PW6B95-D3(BJ)//ωB97X-D3(BJ) predicts that an intermediate of the gas-phase silylation SiH3N(CH3)2 + SiHCl3 → SiH3SiCl3 + HN(CH3)2 (singlet, whose only reacting bonds are the old Si-N and the new H-N) (remark: not checked against measurements) has an enthalpy at 298 K relative to the separated reactants of 76.8 kJ/mol.
r2SCAN-D4//ωB97X-D3(BJ) gives the reactant adduct of the vapor-phase abstraction step MoF6 + H → MoF5 + HF (2S+1 = 2) (remark: not checked against measurements) an enthalpy at 298 K relative to the separated reactants of 0.8 kJ/mol.
PW6B95-D3(BJ)//ωB97X-D3(BJ) gives the reactant complex of the gas-phase insertion SiBr4 + SiH2 → SiH2BrSiBr3 (singlet) (remark: not checked against measurements) an enthalpy at 298 K relative to the separated reactants of -38.2 kJ/mol.
PW6B95-D3(BJ)//ωB97X-D3(BJ) predicts that the product complex of the gas-phase ligand exchange Cu(iPr-amd) + Al(CH3)2Cl → CuCl + Al(iPr-amd)(CH3)2 (singlet; iPr-amd: N,N'-diisopropylacetamidinate) (remark: not checked against measurements) has an enthalpy at 298 K relative to the separated reactants of -258.4 kJ/mol.
r2SCAN-D4//ωB97X-D3(BJ) predicts that the product complex of the gas-phase protolysis Ti(N(CH3)2)4 + CH3OH → Ti(N(CH3)2)3(CH3O) + HN(CH3)2 (S = 0) (remark: not checked against measurements) has an enthalpy at 298 K relative to the separated reactants of -100.7 kJ/mol.
PW6B95-D3(BJ)//ωB97X-D3(BJ) predicts that an intermediate in the gas-phase formation of Ti(C2H5)F3 and Al(C2H5)2F from TiF4 and Al(C2H5)3 via ligand exchange (spin multiplicity 1, containing both the breaking and the forming bonds) (remark: not checked against measurements) has an enthalpy at 298 K relative to the separated reactants of -76.3 kJ/mol.
r2SCAN-D4//ωB97X-D3(BJ) gives the post-reactive complex for Ti(CH3)Cl3 + AlH3 → TiH(CH3)Cl2 + AlH2Cl (ligand exchange, gas phase) (S = 0) (remark: not checked against measurements) an enthalpy at 298 K relative to the separated reactants of -92.7 kJ/mol.
ωB97M-V//ωB97X-D3(BJ) predicts that the product complex for the gas-phase abstraction reaction WCl5 + SiH3 → WCl4 + SiH3Cl (total spin 1) (remark: not checked against measurements; strong spin-orbit coupling is left out) has an enthalpy at 298 K relative to the separated reactants of -243.8 kJ/mol.
r2SCAN-D4//ωB97X-D3(BJ) gives the reactant complex of the gas-phase ligand exchange SiCl(CH3)3 + AlCl3 → SiCl2(CH3)2 + Al(CH3)Cl2 (singlet) (remark: not checked against measurements) an enthalpy at 298 K relative to the separated reactants of -68.5 kJ/mol.
PW6B95-D3(BJ)//ωB97X-D3(BJ) gives the complex between the products AlH(CH3)2 and Si(CH3)(OSiH3)3 of the gas-phase reaction of Al(CH3)3 with SiH(OSiH3)3 (singlet; second reactant: a molecular model of a hydride; surface modeled: silica) (remark: not checked against measurements) an enthalpy at 298 K relative to the separated reactants of -90.9 kJ/mol.
ωB97M-V//ωB97X-D3(BJ) predicts that the reactant complex of the gas-phase oxygen transfer RhCl(CO) + N2O → RhOCl(CO) + N2 (triplet) (remark: not checked against measurements) has an enthalpy at 298 K relative to the separated reactants of -23.8 kJ/mol.
PBE0-D3(BJ)//ωB97X-D3(BJ) predicts that the initial complex formed between MoCl4 and N2H4 in the gas phase before protolytic cleavage to Mo(NH2NH)Cl3 and HCl (total spin 1) (remark: not checked against measurements) has an enthalpy at 298 K relative to the separated reactants of -116.5 kJ/mol.
ωB97M-V//ωB97X-D3(BJ) gives an intermediate in the gas-phase formation of MoO2ClI and AlClI2 from MoO2Cl2 and AlI3 via ligand exchange (spin multiplicity 1, containing both the breaking and the forming bonds) (remark: not checked against measurements) an enthalpy at 298 K relative to the separated reactants of -48.5 kJ/mol.
r2SCAN-D4//ωB97X-D3(BJ) predicts that the post-reactive complex for MoOCl3 + AlH3 → MoH(O)Cl2 + AlH2Cl (ligand exchange, gas phase) (2S+1 = 2) (remark: not checked against measurements) has an enthalpy at 298 K relative to the separated reactants of -200.0 kJ/mol.
PW6B95-D3(BJ)//ωB97X-D3(BJ) predicts that the reactant complex of the gas-phase reaction Si(CH3)2(N(CH3)2)2 + Si(O)(OSiH3)2 → Si(CH3)2(N(CH3)2)(OSi(OSiH3)2(N(CH3)2)) (singlet; second reactant: a molecular model of a silanone, which is an Si=O; surface modeled: silica) (remark: not checked against measurements) has an enthalpy at 298 K relative to the separated reactants of -182.6 kJ/mol.
ωB97M-V//ωB97X-D3(BJ) gives the product complex of the gas-phase oxygen transfer Ir(MeCp) + N2O → IrO(MeCp) + N2 (total spin 1) (remark: not checked against measurements; strong spin-orbit coupling is left out) an enthalpy at 298 K relative to the separated reactants of -355.4 kJ/mol.
ωB97M-V//ωB97X-D3(BJ) predicts that an intermediate in the gas-phase formation of Rh(CH2CHCH2)2(C2H5) and Al(CH2CHCH2)(C2H5)2 from Rh(CH2CHCH2)3 and Al(C2H5)3 via ligand exchange (spin multiplicity 1, containing both the breaking and the forming bonds) (remark: not checked against measurements) has an enthalpy at 298 K relative to the separated reactants of -6.6 kJ/mol.
ωB97M-V//ωB97X-D3(BJ) predicts that the reactant complex of the gas-phase oxidative addition RhCp + SiH2Cl2 → RhH(SiHCl2)Cp (total spin 1) (remark: not checked against measurements) has an enthalpy at 298 K relative to the separated reactants of -55.8 kJ/mol.
PW6B95-D3(BJ)//ωB97X-D3(BJ) gives the pre-reactive complex for gas-phase ligand exchange between Ir(CH2CHCH2)(CO)3 and AlCl3 to form IrCl(CO)3 and Al(CH2CHCH2)Cl2 (S = 0) (remark: not checked against measurements) an enthalpy at 298 K relative to the separated reactants of -106.1 kJ/mol.
PW6B95-D3(BJ)//ωB97X-D3(BJ) gives the reactant complex of the gas-phase abstraction Pt(acac)2 + H → Pt(CH3C(O)CHC(CH2)O)(acac) + H2 (doublet; acac: acetylacetonate) (remark: not checked against measurements) an enthalpy at 298 K relative to the separated reactants of -45.4 kJ/mol.
PBE0-D3(BJ)//ωB97X-D3(BJ) gives the reactant complex of the gas-phase reaction RuO4 + SiF(OSiH3)3 → RuO3(OSi(OSiH3)3)F (singlet; second reactant: a molecular model of a fluoride; surface modeled: silica) (remark: not checked against measurements) an enthalpy at 298 K relative to the separated reactants of -17.4 kJ/mol.
PBE0-D3(BJ)//ωB97X-D3(BJ) gives the gas-phase encounter complex of HfCl4 and Si(NH2)3 leading to HfCl3 and SiCl(NH2)3 (doublet; second reactant: a molecular model of a K centre, which is a threefold Si with an unpaired electron; surface modeled: silicon nitride) (remark: not checked against measurements; strong spin-orbit coupling is left out) an enthalpy at 298 K relative to the separated reactants of -139.2 kJ/mol.
r2SCAN-D4//ωB97X-D3(BJ) predicts that the reactant complex of the gas-phase ligand exchange Ru(CH3)Cp(CO)2 + AlH3 → RuHCp(CO)2 + AlH2(CH3) (singlet) (remark: not checked against measurements) has an enthalpy at 298 K relative to the separated reactants of -24.9 kJ/mol.
ωB97M-V//ωB97X-D3(BJ) gives the reactant complex (RC) of C6H5NH2(g) + cyclo[OSiH2OSiH2](g) → C6H5NHSiH2OSiH2OH(g) (singlet; second reactant: a molecular model of a siloxane ring of two Si; surface modeled: silica) (remark: not checked against measurements) an enthalpy at 298 K relative to the separated reactants of -38.5 kJ/mol.
ωB97M-V//ωB97X-D3(BJ) gives the product complex of the gas-phase ligand exchange WOF4 + SiH2Cl2 → WOClF3 + SiH2ClF (singlet) (remark: not checked against measurements) an enthalpy at 298 K relative to the separated reactants of -52.5 kJ/mol.
PBE0-D3(BJ)//ωB97X-D3(BJ) gives the reactant complex of the gas-phase abstraction Ru(C2H5)Cp(CO)2 + CH3 → Ru(CH3CH)Cp(CO)2 + CH4 (doublet) (remark: not checked against measurements) an enthalpy at 298 K relative to the separated reactants of -3.2 kJ/mol.
ωB97M-V//ωB97X-D3(BJ) gives an intermediate of the gas-phase ligand exchange WF6 + TiCl4 → WClF5 + TiCl3F (singlet, with both the old and the new bonds) (remark: not checked against measurements) an enthalpy at 298 K relative to the separated reactants of 52.1 kJ/mol.
ωB97M-V//ωB97X-D3(BJ) gives an intermediate of the gas-phase abstraction RuCl2(CO)3 + H → RuCl(CO)3 + HCl (doublet, with both the old and the new bonds, off the path) (remark: not checked against measurements) an enthalpy at 298 K relative to the separated reactants of -179.1 kJ/mol.
PBE0-D3(BJ)//ωB97X-D3(BJ) gives the reactant complex of the gas-phase ligand exchange Sn(N(CH3)2)4 + AlH3 → SnH(N(CH3)2)3 + AlH2(N(CH3)2) (S = 0) (remark: not checked against measurements) an enthalpy at 298 K relative to the separated reactants of -148.2 kJ/mol.
ωB97M-V//ωB97X-D3(BJ) gives the reactant complex of the gas-phase protolysis CuCl + HI → CuI + HCl (singlet) (remark: not checked against measurements) an enthalpy at 298 K relative to the separated reactants of -89.3 kJ/mol.
r2SCAN-D4//ωB97X-D3(BJ) gives the initial complex formed between Al(C2H5)3 and CH3OH in the gas phase before protolytic cleavage to Al(C2H5)2(CH3O) and C2H6 (S = 0) (remark: not checked against measurements) an enthalpy at 298 K relative to the separated reactants of -84.3 kJ/mol.
PBE0-D3(BJ)//ωB97X-D3(BJ) gives the reactant complex of the gas-phase oxidative addition Ru(Me-amd)2(CO) + NH3 → RuH(Me-amd)2(NH2)(CO) (singlet; Me-amd: N,N'-dimethylacetamidinate) (remark: not checked against measurements) an enthalpy at 298 K relative to the separated reactants of -97.5 kJ/mol.